When In-site Cd (next to 1 P and 3 Sb) in In₂PSb [No. 160] (1-in-14 replacement) is calculated with PW91, the DOS within ~0.4 eV of EF is 0.133 states/eV per atom.

We ran DFT (PBEsol) on YPtIn [P31m] and found that its DOS within ~0.4 eV of EF is 0.600 states/eV per atom.

We ran DFT (r2SCAN) on a neutral O interstitial in C15 CaAl2 [Fd-3m] (24-atom cell) and found that its DOS within ~0.4 eV of EF is 0.433 states/eV per atom.

We ran AM05 on Hf3Ti2Ga3 [P63/mcm] (remark: doubtful: the average over energy may be far from the value at the Fermi level itself, and can even change the other way) and found that its DOS within ~0.4 eV of EF is 0.880 states/eV per atom.

When VTa₅C₆ [No. 164] is calculated with DFT-LDA, the DOS within ~0.4 eV of EF is 0.346 states/eV per atom.

We ran DFT (PBEsol) on NiCo₃Si₈ [No. 221] and found that its DOS within ~0.4 eV of EF is 0.267 states/eV per atom.

When a neutral Br-site vacancy (site 2 of 3) in SbOBr₃ [No. 12] (30-atom host supercell) is calculated with rVV10, the DOS within ~0.4 eV of EF is 0.602 states/eV per atom.

When a neutral Ti-site vacancy in SnTiSe₄ [No. 164] (24-atom host supercell) is calculated with rev-vdW-DF2, the DOS within ~0.4 eV of EF is 0.322 states/eV per atom.

When a neutral C-site vacancy (site 1 of 2) in Ta₆C₂N [No. 149] (27-atom host supercell) is calculated with DFT (PBE), the DOS within ~0.4 eV of EF is 0.428 states/eV per atom.

When Ga substituting for Ge (next to 6 Ge, 2 Ti and 4 W) in WTiGe2 [Pmm2] (6.25% Ga) is calculated with LAK, the DOS within ~0.4 eV of EF is 0.401 states/eV per atom.

We ran DFT (PBE) on Si3C [P-4m2] and found that its DOS within ~0.4 eV of EF is 0.104 states/eV per atom.

When C49 hafnium disilicide [No. 63] is calculated with DFT (PBEsol), the DOS within ~0.4 eV of EF is 0.249 states/eV per atom.

When Hf-site W in B1 hafnium(IV) carbide (dopant: W, 12.5%) is calculated with DFT (PBEsol), the DOS within ~0.4 eV of EF is 0.228 states/eV per atom.

We ran DFT (PBEsol) on B-site C in hexagonal rhenium diboride (1-in-16 replacement) (remark: doubtful) and found that its DOS within ~0.4 eV of EF is 0.201 states/eV per atom.

We ran DFT (PBEsol) on Ru-site Pd in RuBiO₃ [No. 161] (dopant: Pd, 12.5%) and found that its DOS within ~0.4 eV of EF is 0.545 states/eV per atom.

When a neutral N-site vacancy in θ-tantalum(III) nitride (36-atom host supercell) is calculated with DFT (PBE) (remark: doubtful), the DOS within ~0.4 eV of EF is 0.161 states/eV per atom.

When a neutral Nb-site vacancy in NbTaCN [No. 160] (28-atom host supercell) is calculated with DFT (r2SCAN), the DOS within ~0.4 eV of EF is 0.281 states/eV per atom.

We ran r2SCAN+SOC on N-site F (next to 2 Hf and 4 Ti) in TiHf₃C₂N₂ [No. 99] (1-in-8 replacement) and found that its DOS within ~0.4 eV of EF is 0.249 states/eV per atom.

We ran DFT (PBE) on IrCo2Pt3 [P-3m1] and found that its DOS within ~0.4 eV of EF is 1.218 states/eV per atom, its spin polarisation in the vicinity of the Fermi level is -33.87 % and its largest local spin magnetic moment μ_spin is 1.888 μ_B.

We ran DFT (PBE) on W-site Fe in WTa [No. 65] (dopant: Fe, 6.25%) and found that its DOS within ~0.4 eV of EF is 0.680 states/eV per atom.

When Zn substituting for Al (4-fold site) in SrAl4 [I4/mmm] (1 in 20) is calculated with DFT (PBEsol), the DOS within ~0.4 eV of EF is 0.279 states/eV per atom.

When Te-site Bi (site 3 of 8) in Mo₃ZrTe₈ [No. 6] (1-in-16 replacement) is calculated with rVV10, the DOS within ~0.4 eV of EF is 0.554 states/eV per atom.

We ran DFT (PBE) on Ru-site Ir in AlNiFeRu [No. 216] (1-in-8 replacement) (remark: doubtful) and found that its DOS within ~0.4 eV of EF is 0.739 states/eV per atom.

We ran PBE+SOC on W-site Nb in MoWTa [No. 107] (dopant: Nb, 11.1%) and found that its DOS within ~0.4 eV of EF is 0.494 states/eV per atom.